First-principles data

Y3RhSe2 (Immm) | DFT (r2SCAN) | total magnetic moment per atom 0.00 μB per atom
CuZn5 (Pmma) | DFT (r2SCAN) | Cu–Zn nearest-neighbor distance 2.59 angstrom | closest Zn–Zn contact distance 2.61 angstrom
K3Re2NCl10 (I4/mmm) | r2SCAN+rVV10 | Re–N nearest-neighbor distance 1.79 angstrom | Re–Cl nearest-neighbor distance 2.35 angstrom | K–Cl nearest-neighbor distance 3.20 angstrom
CaCu8In3 (R3m) | DFT (r2SCAN) | main component Vzz of the EFG tensor at Ca -0.73 ×10²¹ V/m² | asymmetry parameter of the electric field gradient at Ca 0.00 | magnitude of CQ(Ca) 0.716 MHz | frequency of the uppermost Ca NQR line 0.154 MHz
K2FeCl4 (P21) | r2SCAN+U+rVV10 | K 3p orbital occupancy per atom 6.0 | VBM-referenced center of mass of the occupied K 3p partial DOS -12.60 eV | Fe 3d orbital occupancy per atom 6.2 | VBM-referenced center of mass of the occupied Fe 3d partial DOS -3.65 eV | Cl 3p orbital occupancy per atom 5.7 | VBM-referenced center of mass of the occupied Cl 3p partial DOS -2.54 eV
HfFe4Ge2 (P42/mnm) | DFT (r2SCAN) | closest Fe–Fe contact distance 2.42 angstrom | Fe–Ge nearest-neighbor distance 2.43 angstrom | Hf–Ge nearest-neighbor distance 2.87 angstrom
C11H11CaNO7 (P-1) | r2SCAN+rVV10 | C 2p orbital occupancy per atom 2.5 | VBM-referenced center of mass of the occupied C 2p partial DOS -5.68 eV | O 2p orbital occupancy per atom 4.7 | VBM-referenced center of mass of the occupied O 2p partial DOS -4.28 eV | N 2p orbital occupancy per atom 2.8 | VBM-referenced center of mass of the occupied N 2p partial DOS -5.06 eV
Na3AcS3 (R-3) | r2SCAN+rVV10 | average net Bader charge per Na atom 0.84 e | average net Bader charge per Ac atom 2.06 e | average net Bader charge per S atom -1.52 e